Computed values

LaMgNi8B2 (P6/mmm); r²SCAN; mismatch between the filled Ni d states and copper's 1.02 eV